Calculated properties

* interstitial O in amorphous In-Zn oxide (In:Zn = 1:2), at a site where it rests at charge 0 as a peroxide ion, with O bonded to Zn at 2.04 Å, Zn at 2.05 Å, Zn at 2.11 Å, and O bonded to Zn at 2.01 Å, Zn at 2.02 Å, Fermi level at the conduction band minimum, against ½O2: r2SCAN (remark: a learned potential made the glass; not checked against measurements, and a related check on crystals missed; one site in one model; in a larger cell the conduction band may take its electrons) ΔEf (charge -2) 0.01 eV
* CH3CHOH adsorbed on Ir(111) with an F precoverage of 11.6 nm⁻², slab cell with a surface area of 1.03 nm²: RPBE//rev-vdW-DF2 (remark: the same calculation in rev-vdW-DF2 missed its lab check on clean surfaces) formation energy (gas-phase references: CH4, H2O, H2) 1.58 eV, change in E_ads with respect to the pristine surface (positive = less strongly bound) -0.76 eV
* CH(SiH2)CHCHCHCH ring adsorbed on Co/Si-terminated CoSi2(110): rev-vdW-DF2 (remark: this method missed its lab check) formation energy (gas-phase references: SiH4, CH4, H2) 4.16 eV
* hafnium(III) nitride (HfN) (Fm-3m, cubic), Vac_N^0: r2SCAN (remark: not checked against measurements) formation energy referenced to N2 3.33 eV
* H interstitial in 1:1:2 (In:Ga:Zn) amorphous In-Ga-Zn oxide, mean over 7 sites with 2 Zn around the site, Fermi level at the conduction band minimum, against ½H2: HSE06 (remark: a learned potential made the glass; not checked against measurements) q = -1 formation energy (hydride-only data for q = -1) 0.93 eV
* OH adsorbed on Mo/Si-terminated tetragonal MoSi2(110): RPBE//rev-vdW-DF2 (remark: the same calculation in rev-vdW-DF2 missed its lab check) formation energy with H2O(g) and H2(g) as reference states -0.41 eV
* absorbed moisture (a single H2O, molecular or as two -OH groups) in amorphous indium-gallium-zinc oxide with a metal atom ratio of 1:3:2, at a site beside a void where it rests at charge 0 as two hydroxyls, with O bonded to Ga at 1.89 Å, Zn at 2.00 Å, Zn at 2.28 Å, and O bonded to Ga at 1.94 Å, Zn at 1.99 Å, Fermi level at the conduction band minimum, against water vapour: HISS (remark: a learned potential made the glass; not checked against measurements, and a related check on crystals missed; without dispersion; one site in one model) ΔEf (charge 0) -1.10 eV
* substitutional nitrogen impurity (N_O) in low-density (4.75 g cm⁻³) amorphous InGaZnO4, O site originally coordinated by two Ga (1.86, 1.89 Å) and one In (2.23 Å), Fermi level at the CBM, referenced to ½N2 and ½O2: HISS (remark: a learned potential made the glass; not checked against measurements, and a related check on crystals missed; one site in one model) ΔEf (charge -1) 3.31 eV
* SiOC(CH3)(CHC(CH3)(O)) adsorbed on Mo(111): RPBE//rev-vdW-DF2 (remark: the same calculation in rev-vdW-DF2 missed its lab check) formation energy relative to CH4(g), H2O(g), SiH4(g) and H2(g) 3.81 eV
* V_O in amorphous In-Ga-Zn-O (In:Ga:Zn = 4:1:1 at. ratio), site average, EF at the conduction-band edge, referenced to ½O2: HSE06 (relaxed in HSE06) (remark: a learned potential made the glass; not checked against measurements) ΔEf (charge +2) 2.70 eV
* Cl_O in a-Ga2O3, O site, d(Ga–O) = 1.79, 1.86, 1.98 Å in the defect-free cell, EF = E_CBM, chemical potentials from ½Cl2 and ½O2: HISS (remark: a learned potential made the glass; not checked against measurements; one site in one model) ΔEf (charge +1) 3.90 eV
* O vacancy near the amorphous Al2O3/amorphous InGa3Zn2O8 interface, interface 2, depth 1.6 Å into a-InGa3Zn2O8, CN(Ga) = 1, CN(Zn) = 2, Fermi energy at the a-InGa3Zn2O8 VBM, molecular O2 as reference: HISS (remark: one site in one model; includes a wider rearrangement of the stack; a lower structure may be missing; not checked against measurements) ΔEf, charge state +2 -4.73 eV
* adsorbed Ru(CH2CHCH2) on Ru(0001): optB88-vdW//rev-vdW-DF2 (remark: the same calculation in rev-vdW-DF2 missed its lab check) formation energy w.r.t. Ru(s) + CH4(g) + H2(g) 2.94 eV
* H at an interstitial site near the interface between the MoS2 monolayer and its amorphous HfO2 overlayer, 0.3 Å into the monolayer MoS2 from interface 1, bonded to 1 O at charge +1, bonded to 1 Hf at charge -1, Fermi level at the VBM of monolayer MoS2, against H2 molecules: HISS (remark: one site in one model; its depth differs with its charge; not checked against measurements) ΔEf, charge state -1 3.06 eV
* Al(C2H5)2Cp adsorbed on Al/Sc-terminated Al3Sc(111): r²SCAN+rVV10//rev-vdW-DF2 (remark: the same calculation in rev-vdW-DF2 missed its lab check) formation energy (against Al(C2H5)2Cp(g)) -1.68 eV, formation energy w.r.t. Al(s) + CH4(g) + H2(g) 7.99 eV
* NbI2 adsorbed on the Si-terminated NbSi2(10-12) surface: rev-vdW-DF2 (remark: this method missed its lab check; the surface itself rearranges) formation energy w.r.t. Nb(s) + HI(g) + H2(g) -3.87 eV
* fluorine substituting for oxygen in amorphous indium gallium oxide with In:Ga = 3:1, O site originally coordinated by Ga (1.85 Å) and three In (2.17, 2.31, 2.32 Å), EF at the CBM, referenced to ½F2 and ½O2: r2SCAN (remark: a learned potential made the glass; not checked against measurements; one site in one model; in a larger cell the conduction band may take its electrons; includes a lasting rearrangement of the glass) ΔEf (charge -1) 2.61 eV
* SiBr2CH3 on Si-terminated C54-TiSi2(111): RPBE//rev-vdW-DF2 (remark: the same calculation in rev-vdW-DF2 missed its lab check) formation energy relative to CH4(g), SiH4(g), HBr(g) and H2(g) -1.07 eV
* CHC adsorbed on N/Ti-terminated TiN(100): rev-vdW-DF2 (remark: this method missed its lab check) formation energy with CH4(g) and H2(g) as reference states 4.06 eV
* O interstitial in 1:4:1 (In:Ga:Zn) amorphous In-Ga-Zn oxide, at a site where it rests at charge 0 as a peroxide ion, with O bonded to Ga at 1.91 Å, Zn at 1.94 Å, and O bonded to Ga at 1.86 Å, In at 2.26 Å, Fermi level at the conduction band minimum, against ½O2: r2SCAN (remark: a learned potential made the glass; not checked against measurements, and a related check on crystals missed; a single hole may be bound too weakly; one site in one model) ΔEf (charge -1) 0.13 eV
* BH2/Rh(111) with 1.3 acac nm⁻² preadsorbed, 1.57 nm² cell, acac: acetylacetonate: r²SCAN+rVV10//rev-vdW-DF2 (remark: the same calculation in rev-vdW-DF2 missed its lab check on clean surfaces; a bond is so stretched that an adsorbate may be little more than its pieces; the slab's lower magnetic state isn't used) formation energy with BH3(g) and H2(g) as reference states -2.53 eV
* AlH(CH3) on the Al/Ni-terminated (110) surface of NiAl at an initial Cl coverage of 7.5 atoms nm⁻², slab cell with a surface area of 0.94 nm²: rev-vdW-DF2 (remark: this method missed its lab check on clean surfaces) formation energy referenced to solid aluminum and CH4 gas -0.86 eV, change in E_ads with respect to the pristine surface (positive = less strongly bound) -0.37 eV
* O vacancy near the amorphous SiO2/amorphous InGaZnO4 interface, 6.4 Å from interface 1 in a-InGaZnO4, coordinated by 1 Ga, 1 In and 1 Zn, EF at the a-InGaZnO4 VBM, chemical potential referenced to O2 molecules: HISS (remark: one site in one model; not checked against measurements) ΔEf, charge state +1 1.47 eV, ΔEf, charge state 0 4.19 eV
* CH3NCHC(CH2)O adsorbed on δ-Ni2Si(100) (b < a < c setting) with Ni termination: rev-vdW-DF2 (remark: this method missed its lab check) formation energy relative to CH4(g), H2O(g), NH3(g) and H2(g) 3.72 eV